Simulation summary

[r²SCAN+D3(BJ)-ATM] Hf₂Zr₂S₅Te₃ in Pm: calculated band gap = 0.0 eV
[HSE06+D3] Re2STe3 in P-1: lattice constant a = 6.835 Å, lattice constant b = 6.986 Å, lattice constant c = 7.016 Å, density = 9.278 g/cm³, mean distance to the nearest neighbour = 2.491 Å, mean spacing of the layers = 6.710 Å
[hybrid DFT (HSE06)] Ca2AlBiO6 in P21/c: volume = 12 Å³/atom
[vdW-DF3-opt2] Ru₃Al₂B₂ in Cmmm (remark: doubtful: it includes the strain energy of another functional's geometry): formation energy = -0.4 eV/atom
[DFT-PBEsol] SnSTe in I4₁md: lattice constant a = 7.590 Å, lattice constant c = 11.15 Å
[HISS] Sr₂Ag₃In₆ in P31m, neutral point defect V_{In} (10-fold site), supercell of 33 atoms: density of states within about 0.4 eV of the Fermi level = 0.370 states/eV per atom
[DFT-PBEsol] BaMnWO6 in P312, (11-20) surface, 7.6 Å film: ionization energy = 5.4 eV
[vdW-DF-cx] GaAl₂BAs₄ in Pmm2, neutral point defect B_{Ga}, vs. pure elements, 64 atoms/cell (remark: doubtful: it includes the strain energy of another functional's geometry): formation energy = 1.4 eV
[AM05] Zr₃AlN₂ in P6₃/mmc, point defect O_{N}, substituted fraction x = 1/12 (remark: doubtful: it includes the strain energy of another functional's geometry): substitution energy = -1.3 eV
[DFT (LDA)] GaBNP in P3m1, neutral Ga interstitial, 36-atom cell, from the pure elements (remark: doubtful: it includes the strain energy of another functional's geometry): formation energy = 6.7 eV
[DFT (r2SCAN)] Sc₃ZnO in Pm3̄m: bulk modulus = 109 GPa
[r²SCAN0] Ba₄SrAu₂O₈ in I4/mmm, neutral point defect Baᵢ, supercell of 30 atoms (remark: doubtful): calculated widest gap near the Fermi level = 2.005 eV
[r²SCAN+rVV10] TiNiSnS3, As substituting for Sn in a sheet, 1 in 6: density of states within about 0.4 eV of the Fermi level = 0.346 states/eV per atom
[PBEsol+U] BaUSi₂O₈ in Cmcm, point defect Ga_{Si}, substituted fraction x = 1/4: net spin moment of the cell = 1 μB, largest spin moment on one atom = 0.180 μB
[MACE-MPA-0 (machine-learned potential)] TiTa₂NbC₄ in P4/mmm, neutral point defect Ta_{Nb}, vs. pure elements, 32 atoms/cell: formation energy = -0.3 eV
[DFT (r2SCAN)] 2H-silver aluminum oxide, vanadium substitutional on Al, substituted fraction x = 1/8: lattice constant a = 2.902 Å, mean distance from the doped site to its 6 nearest neighbours = 1.997 Å, change in volume per atom = 1.585 %
[hybrid DFT (HSE06)] La₂PtPdP₂ in P6̄m2, point defect S_{P} (next to 3 Pd), substituted fraction x = 1/8: substitution energy = -0.2 eV
[DFT (r2SCAN)] Sc₃Pt₇Si₄ in P1̄, point defect Hf_{Sc} (16-fold site), substituted fraction x = 1/6: substitution energy = 1.0 eV
[hybrid DFT (HSE06)] IrGaAl4 in I41/amd, (010) surface, 10.5 Å film: calculated band gap = 0.0 eV
[DFT (r2SCAN)] ScFe6Ge4 in R-3m, (0001) surface, 6.5 Å film (remark: not the ground state): work function = 5.2 eV
[PBEsol+D3(BJ)] LiUN₂(0 0 1) in I4₁/amd, 16.5-Å-thick slab: density of states within about 0.2 eV of the Fermi level = 0.913 states/eV per atom, spin polarisation near the Fermi level = 96.25 %, largest spin moment on one atom = 0.843 μB
[DFT (r2SCAN)] BaPdP(112̄0) in P6₃/mmc, 4.2-Å-thick slab: mean distance to the nearest neighbour = 2.593 Å, distance between the film's outermost nuclei = 2.346 Å, shortest distance between two atoms = 2.224 Å
[HISS] Rb₄IrO₄(1 0 0) in I4/m, 12.2-Å-thick slab (remark: not the ground state): calculated band gap = 1.8 eV
[hybrid DFT (HSE06)] Sc2Se3 in P21/m, (010) surface, 7.6 Å film: calculated band gap = 2.4 eV; vs experiment: bulk Sc2Se3 (Fddd): band gap = 2.13 eV
[DFT (r2SCAN)] CaLa₂ThN₄ in I4/mmm, point defect Ce_{Th}, substituted fraction x = 1/4: calculated widest gap near the Fermi level = 0.537 eV, calculated gap between filled and empty levels = 0.537 eV
[hybrid DFT (HSE06)] YPd6Zn5, (010) film, about 12 Å thick ({110} on the underlying tetragonal axes): density of states within about 0.2 eV of the Fermi level = 0.308 states/eV per atom
[DFT (r2SCAN)] ScZrRh₂ in P4/mmm, point defect W_{Sc}, substituted fraction x = 1/8: lattice constant a = 4.473 Å, lattice constant c = 3.398 Å, mean distance from the doped site to its 8 nearest neighbours = 2.859 Å, change in volume per atom = -0.959 %
[DFT (r2SCAN)] MgSnP₂O₈ in C2/m, point defect Ga_{Sn}, substituted fraction x = 1/4: net spin moment of the cell = 1 μB, largest spin moment on one atom = 0.091 μB
[TM] FrLi2As in Pmmn, (010) surface, 17.6 Å film (remark: doubtful: it includes the strain energy of another functional's geometry): surface energy = 0.4 J/m2
[DFT-PBEsol] AgCu4 in P4/mmm, (110) surface, 7.6 Å film: surface energy = 1.6 J/m2
[DFT (r2SCAN)] AgInSn₂ in P4/mmm: volume = 24 Å³/atom
[DFT (r2SCAN)] FrCrSe₂, slab cut parallel to the (112̄0) plane, ca. 8 Å thick, in the ordered crystal's own setting, outermost Fr sites occupied by Cs: electron affinity = 2.8 eV